{"formula": "LuZrPtAu3", "sg": "Cm, no. 8", "xc": "SevenNet-l3i5 (machine-learned potential)", "Hill shear modulus [GPa]": 35.56, "Hill Young's modulus E_H [GPa]": 97.68, "highest Gamma-point phonon wavenumber of the calculated cell [1/cm]": 175.0}
{"formula": "yttrium orthoniobate", "sg": "P21, no. 4", "case": "neutral lithium interstitial, calculated in a cell of 24 atoms", "xc": "r²SCAN", "total magnetization of the cell [μB]": 1, "largest atomic spin magnetic moment [μB]": 0.422}
{"formula": "quartz-type germanium(IV) oxide", "case": "(0001) surface plane, 9.6 Å slab", "xc": "HSEsol", "calculated energy band gap [eV]": 5.1, "lab value": "bulk GeO2 (hexagonal, quartz type, P3121): band gap 6.6 eV"}
{"formula": "In3GaSbP3", "sg": "R3m", "xc": "PBEsol", "remark": "doubtful: the gap is so narrow that the bands may be crossed or inverted", "calculated energy band gap [eV]": 0.1}
{"formula": "scheelite-type lutetium vanadate", "case": "neutral missing oxygen atom, calculated in a cell of 24 atoms", "xc": "PBE", "remark": "doubtful", "largest atomic spin magnetic moment [μB]": 1.327}
{"formula": "6R-tantalum disulphide", "case": "neutral boron interstitial, 24-site supercell, μ_S at the S-rich limit", "xc": "rVV10", "energy of formation [eV]": 1.1}
{"formula": "In2SnSiO7", "sg": "Cm, no. 8", "xc": "SevenNet-l3i5 (machine-learned potential)", "cell volume per atom [Å^3/atom]": 14}
{"formula": "W4TeS3Se4", "sg": "Pm, no. 6", "xc": "rev-vdW-DF2", "cell volume per atom [Å^3/atom]": 20}
{"formula": "AuGa2", "sg": "I4/mcm, no. 140", "xc": "LAK", "calculated energy band gap [eV]": 0.0, "lab value": "AuGa2 (CaF2 type, Fm-3m): band gap 0 eV (a metal, no gap)"}
{"formula": "WTeS", "sg": "C2/m", "case": "sheet, 1 layer", "xc": "r²SCAN", "IP [eV]": 5.0}
{"formula": "ordered Zr0.5Ti0.5N", "sg": "R-3m, no. 166", "case": "(10-10) surface plane, 5.4 Å slab", "xc": "PBEsol", "remark": "doubtful: it includes the strain energy of another functional's geometry", "specific surface energy [J m-2]": 2.8}
{"formula": "CsCl-type PdAl", "case": "neutral missing palladium atom, 32-site supercell, μ_Al at the Al-rich limit", "xc": "PBE", "remark": "doubtful", "energy of formation [eV]": 0.0}